Simulation summary

trigonal Sn5Sb2Te8 (P-3m1, #164) was studied in r2SCAN+rVV10, where its formation energy from the elements equals -0.2 eV atom⁻¹.
Within PET-MAD (on structures that it relaxed, not DFT), the (001) face of monoclinic NiSeS (P2/m, #10) is found to have an energy barrier for dissociating gaseous H2O on the surface from a machine learning force field (MLFF), with structures optimised by the same model of 1.50 eV and a dissociation barrier of adsorbed H2O (MLIP, on MLIP-relaxed structures) of 1.84 eV.
Within r2SCAN+U, tetragonal Li2MnHfF8 (lithium manganese hafnium fluoride) (I-4, #82) is found to have a density ρ of 5.12 g/cm³ and a formation energy with respect to competing phases of -8 meV atom⁻¹.
Within r2SCAN+rVV10, triclinic Rb2PbCrBr6 (rubidium lead chromium bromide) (P-1, #2) is found to have a max. atomic moment of 3.52 μ_B, a μ_0M_s of 0.00 T and an energy by which FM order is favored over the best competing order of -3 meV per magnetic atom.
orthorhombic MnZrSe3 (manganese zirconium selenide) (Fddd, #70) was studied in r2SCAN, where its formation energy from the elements equals -1.3 eV atom⁻¹.
Within PBE, rhombohedral praseodymium aluminate (remark: 4f moments left out) is found to have a magnetization M of 0.0 Bohr magnetons per atom.
Within r2SCAN, cubic Fe2AlS4 (iron aluminum sulfide) (Fd-3m, #227) is found to have an atomic volume of 18 Å3/atom.
hexagonal Ce-Mn-Bi compound Ce3MnBi5 (P63/mcm, #193) was studied in r2SCAN, where its density ρ equals 9.59 g/cm³, its formation energy with respect to competing phases equals 55 meV atom⁻¹, its cohesive energy Ec equals 3.70 eV atom⁻¹ and its density of states at the Fermi level equals 0.63 per eV per atom.
Within r2SCAN+rVV10, orthorhombic LiTa2O5(OH) (Pmn21, #31) is found to have a magnetization M of 0.0 Bohr magnetons per atom.
SmCd4In (F-43m) was studied in r2SCAN (remark: 4f moments left out), where its magnetization M equals 0.0 Bohr magnetons per atom.
Within LDA, rhombohedral HgTiO3 (mercury titanate) (R3c, #161) is found to have a density ρ of 8.92 g/cm³.
tetragonal PbAu2O4 (lead gold oxide) (I41/a, #88) was studied in r2SCAN, where its formation energy from the elements equals -0.6 eV atom⁻¹.